First-principles data

Compound, Space group, Case, Functional, Remark, Result
a-In–Ga–Zn–O with cation ratio In:Ga:Zn = 3:1:2, -, "O atom (bonded to 1 In, 1 Ga and 1 Zn; 2.77 Å from the defect) at an O vacancy holding one H (charge +1; as H on metal; the missing O was bonded to 4 In; nearest metals In at 2.1 Å, In at 2.3 Å, In at 2.3 Å, In at 2.5 Å and Ga at 3.5 Å)", LAK on r2SCAN geometries, such values missed their lab check; a learned potential made the glass, NQCC C_Q for ¹⁷O 5.02 MHz
"antipolar orthorhombic (Pbca) HfO2 with Y on 12.5% of the cation sites and compensating vacancies on 3.12% of the O sites, with the dopants filling adjacent cation planes in turn, normal to the polar phase's a axis", -, "stress-free, Hf28Y4O62 cell", r²SCAN, not checked against measurements, energy relative to the polar o-phase (Pca2_1) -7.0 meV per formula unit
antimony-doped 4H-SiC (P6_3mc) containing 1.3×10²¹ cm⁻³ of substitutional Sb_C (2.78% of that sublattice), -, "periodic array of neutral dopants, site beside 4 Si (hexagonal), at the undoped r2SCAN lattice, site symmetry 3m, no spin-orbit coupling", r²SCAN, "the same calculation in HSE06 missed its lab check; another form is close in energy, and other methods may prefer it", rigid-band optical mass m*_opt along c of the undoped crystal at matched electron density 0.694 mₑ; basal-plane (⊥ c) electron conductivity mass of the pristine host under equivalent rigid-band n-type doping 0.376 mₑ
a-InGaZnO4 model prepared by cooling at 3 K/ps, -, "Ga atom (bonded to 5 O; 3.82 Å from the defect) at an O vacancy holding two H (charge +2; as one H on metal and a hydroxyl; the missing O was bonded to 1 In, 1 Ga and 2 Zn; nearest metals Ga at 1.9 Å, Zn at 2.1 Å, Zn at 2.5 Å, In at 2.6 Å and Ga at 3.5 Å)", r²SCAN, "not checked against measurements; a learned potential made the glass; includes a lasting rearrangement of the glass; without the cell's charged background, about 0.2 eV higher per unit of positive charge; with the core hole its sign may differ", "Ga 1s binding energy shift in the initial-state approximation, relative to the Ga mean in the pristine film -0.33 eV; initial-state Ga 1s core-level binding energy shift relative to the same atom in the defect-free structure 0.00 eV"
hexagonal Hf5GaSn3, "P6_3/mcm, hexagonal", r2SCAN structure, LAK, -, "ρλ along the a axis at constant λ 28.4 ×10⁻¹⁶ Ω m²; ρλ along the c axis at constant λ 12.7 ×10⁻¹⁶ Ω m²; ρ×λ figure of merit (constant mean free path, from the isotropic average of the conductivity tensor) 20.1 ×10⁻¹⁶ Ω m²"
5-layer stack of MoS2 in AbA CaC AbA CaC AcA stacking, -, "sites lettered from the bottom, anions in capitals", r2SCAN+rVV10, not checked against measurements, change in average atomic-site electrostatic potential from layer 4 to layer 5 (numbered from the bottom up) -7.7 mV; sheet density of electrons donated by layer 4 to layer 5 above 0.10 ×10¹² cm⁻²
gas-phase reaction SbH2(NHMe) → SbH3 + HN=CH2, -, -, transition-state theory on ωB97M-V//PBE0-D3(BJ), not checked against measurements, log10 k∞ (s⁻¹) at 200 °C -20.9; log10 k∞ (s⁻¹) at 300 °C -14.9; log10 k∞ (s⁻¹) at 400 °C -10.7
Al(Me-amd)(CH3)2* on mixed Al/Rh-terminated RhAl(110), -, "Me-amd: N,N'-dimethylacetamidinate", rev-vdW-DF2, -, nearest surface Rh distance from adsorbate Al 2.60 angstrom; minimum Al-Al bond length between adsorbate and surface 2.97 angstrom; nearest surface Al distance from adsorbate N 1.99 angstrom; nearest surface Rh distance from adsorbate N 2.23 angstrom; longest Al-C bond length in the adsorbate 2.01 angstrom; longest C-N bond length in the adsorbate 1.49 angstrom
one titanium atom on free-standing monolayer 1H-MoSe2 with a vacancy of one molybdenum and all its six selenium neighbours, -, -, rev-vdW-DF2 on r2SCAN+rVV10 geometries, the same calculation in r2SCAN+rVV10 missed its lab check; may not be converged; the empty opening is metastable, "ETS (through-sheet penetration, free atom = 0) -6.94 eV; energy of the penetration transition state referenced to the adatom on the pristine sheet -4.77 eV"
hexagonal Ru, "P6_3/mmc, hexagonal", "Mg on Ru's site at the basal ⟨a⟩ edge dislocation, Burgers vector 1/3⟨11-20⟩, line along ⟨1-100⟩, glide plane (0001), one defect per 9.3 Å of line", PBEsol, -, Mg nearest-neighbour distance in bulk 2.68 angstrom; Löwdin atomic charge on Mg (bulk) 1.16 e
gaseous MoCp2(OMe)2⁺, -, "doublet, cation of: bis(cyclopentadienyl)dimethoxomolybdenum", ωB97X-D3(BJ), -, zero-point energy correction 7.023 eV
(110) facet of CuCl, -, "reaction Cu* + Cl* + NH3(g) → Cu vacancy + Cu(NH2)(g) + HCl(g) at a top Cu atom (originally bonded to 3 Cl), 1.60 nm² cell", r2SCAN+rVV10, "this method missed its lab check on which materials etch; the whole slab distorted, so it may not be the real surface", "overall reaction energy, normalized per atom removed 4.58 eV"